{"compound": "Ba₂Sb₂Te₅", "space_group": "P2₁2₁2₁", "method": "HSEsol", "computed band-gap energy [eV]": 0.99}
{"compound": "NiCoO₃", "space_group": "R3", "method": "HSE", "computed band-gap energy [eV]": 2.14}
{"compound": "Sc3Co4Pd2In3", "space_group": "I4/mmm", "method": "r²SCAN", "B0 [GPa]": 115}
{"compound": "Fe₆SiP₂", "space_group": "P6̄", "method": "r²SCAN with spin-orbit coupling, self-consistent", "MAE per unit volume K in r2SCAN with self-consistent spin-orbit coupling [MJ/m³]": 1.16, "self-consistent r2SCAN magnetic anisotropy energy per magnetic atom [meV]": 0.121}
{"compound": "Ca₂RuSbO₇", "space_group": "Imma", "method": "r²SCAN", "enthalpy of formation [eV atom⁻¹]": -2.15}
{"compound": "CdGa₂O₂", "space_group": "P2₁/c", "method": "r²SCAN+rVV10", "magnetic moment per atom [Bohr magnetons per atom]": 0.00}
{"compound": "ordered Zr₀.₅Ti₀.₅Mn₂", "space_group": "F4̄3m", "system": "(111) surface plane", "method": "GGA-PBEsol", "γ_surf [J/m²]": 3.12}
{"compound": "Ag2Cu2FeGa3Se8", "space_group": "P-4m2", "method": "r²SCAN", "enthalpy of formation [eV atom⁻¹]": -0.48}
{"compound": "Ti₅VNi₄", "space_group": "P4/m", "system": "ISPIN = 1", "method": "r²SCAN", "average volume per atom [Å³/atom]": 13.6}
{"compound": "α-Li₃N", "method": "r²SCAN", "modulus of rigidity (G) [GPa]": 37, "elastic modulus [GPa]": 90}
{"compound": "Sr₄TaP", "space_group": "P3̄m1", "method": "r²SCAN", "largest atom-resolved magnetic moment [μB]": 0.13, "magnetic polarization J [T]": 0.04, "abs(P(EF)) [%]": 10}
{"compound": "Bi₂Tc₂O₇", "space_group": "Ima2", "method": "r²SCAN", "largest atom-resolved magnetic moment [μB]": 1.62, "magnetic polarization J [T]": 0.00, "lowest energy among non-FM spin configurations, referenced to FM [meV per magnetic atom]": -128}
{"compound": "C4N5S3", "space_group": "P-1", "method": "HSE", "computed band-gap energy [eV]": 1.16}
{"compound": "Ag₂MgO₂", "space_group": "P2₁/c", "method": "r²SCAN", "mass per unit volume [g/cc]": 6.79, "formation energy ΔEcp relative to the most competing phases [meV per atom]": 42, "cohesive energy of the solid [eV atom⁻¹]": 3.86, "D(EF) [per eV per atom]": 0.10}
{"compound": "WNi₃P₄", "space_group": "P1̄", "method": "r²SCAN+rVV10", "mass per unit volume [g/cc]": 7.64, "formation energy ΔEcp relative to the most competing phases [meV per atom]": 136, "cohesive energy of the solid [eV atom⁻¹]": 5.04, "D(EF) [per eV per atom]": 0.43}
{"compound": "wurtzite-derived Mg2SbN3", "space_group": "Cmc21", "method": "r²SCAN", "computed direct band gap [eV]": 1.98}
{"compound": "Cs12Ag2S5", "space_group": "I4/mmm", "system": "(103) surface", "method": "r²SCAN", "γ_surf [J/m²]": 0.17}
{"compound": "Al₆MoO₁₂", "space_group": "R3̄", "method": "HSE", "average volume per atom [Å³/atom]": 8.8}
{"compound": "AlSi₃C₃N", "space_group": "R3m", "method": "HSE", "computed band-gap energy [eV]": 2.78}
{"compound": "Cs₂ErInBr₆", "space_group": "C2/c", "method": "r²SCAN+rVV10", "enthalpy of formation [eV atom⁻¹]": -1.86}
{"compound": "Co2Ni4B", "space_group": "P2/c", "method": "r²SCAN", "average volume per atom [Å³/atom]": 9.9}
{"compound": "Cr₂GeO₅", "space_group": "C2/c", "method": "r²SCAN", "enthalpy of formation [eV atom⁻¹]": -2.15}
{"compound": "V₂CuSn", "space_group": "P2₁/m", "method": "r²SCAN", "remark": "the magnetic order is undecided", "largest atom-resolved magnetic moment [μB]": 1.69, "magnetic polarization J [T]": 0.00, "abs(P(EF)) [%]": 0.00}
{"compound": "Y7Ge", "space_group": "P21/c", "system": "no spin", "method": "r²SCAN", "enthalpy of formation [eV atom⁻¹]": -0.22}
{"compound": "Cu₅InSe₄", "space_group": "P1", "method": "r²SCAN+rVV10", "computed band-gap energy [eV]": 0.12}
{"compound": "Pd₇Ge", "space_group": "Fm3̄m", "method": "r²SCAN", "mass per unit volume [g/cc]": 11.44, "formation energy ΔEcp relative to the most competing phases [meV per atom]": 48, "cohesive energy of the solid [eV atom⁻¹]": 4.26, "D(EF) [per eV per atom]": 1.21}
{"compound": "Ba(O₂)Cl", "space_group": "P4̄m2", "method": "a test of r²SCAN's magnetic order (no splitting calculated)", "remark": "not an altermagnet", "average altermagnetic spin splitting (HSE06) [eV]": 0.000}
{"compound": "SrV₂O₅", "space_group": "C2/c", "method": "r²SCAN+U", "largest atom-resolved magnetic moment [μB]": 1.46, "magnetic polarization J [T]": 0.00, "lowest energy among non-FM spin configurations, referenced to FM [meV per magnetic atom]": -2}
{"compound": "CaC₂As₂", "space_group": "P1̄", "method": "r²SCAN", "enthalpy of formation [eV atom⁻¹]": -0.48}
{"compound": "AgSiTe2", "space_group": "P4/nmm", "method": "r²SCAN+rVV10", "magnetic moment per atom [Bohr magnetons per atom]": 0.00}
{"compound": "RbAu", "space_group": "P6₃/mmc", "method": "r²SCAN", "remark": "with spin-orbit coupling", "formation energy ΔEcp relative to the most competing phases [meV per atom]": 123}
{"compound": "LaFeGa₆", "space_group": "P4/mmm", "method": "r²SCAN", "B0 [GPa]": 84}